Simulation summary

We ran r2SCAN on Y2ZrFe9 (R-3m) and found that its density of states at the Fermi energy is 0.61 per eV per atom.
When Ga$_{5}$RhHf (P4/mmm, no. 123) is calculated with r2SCAN, the density of states at the Fermi energy is 0.30 per eV per atom.
We ran r2SCAN on Cu2Au3Zn4 (Immm) and found that its density of states at the Fermi energy is 0.33 per eV per atom.
We ran r2SCAN on Mg5Bi (Pmmn) and found that its density of states at the Fermi energy is 0.41 per eV per atom.
We ran r2SCAN on IrPdSbO$_{6}$ (P$\bar{3}$1c, no. 163) and found that its density of states at the Fermi energy is 0.24 per eV per atom.
When Sr4NiRh2C5 (C2/m) is calculated with r2SCAN, the density of states at the Fermi energy is 0.39 per eV per atom.
We ran r2SCAN on Zn$_{2}$Ag$_{8}$Sc (C2/m, no. 12) and found that its density of states at the Fermi energy is 0.29 per eV per atom.
We ran r2SCAN on In$_{2}$CuRh$_{4}$Mn (P4/mmm, no. 123) and found that its density of states at the Fermi energy is 0.57 per eV per atom.
When MnMgAs (P4/nmm, no. 129) is calculated with r2SCAN, the density of states at the Fermi energy is 0.44 per eV per atom.
When ω-iron is calculated with r2SCAN, the density of states at the Fermi energy is 0.66 per eV per atom.
When Zr$_{4}$SiSb$_{7}$ (Pm, no. 6) is calculated with r2SCAN, the density of states at the Fermi energy is 0.25 per eV per atom.
When Pt$_{5}$NiMg$_{4}$ (P4/mmm, no. 123) is calculated with r2SCAN, the density of states at the Fermi energy is 0.45 per eV per atom.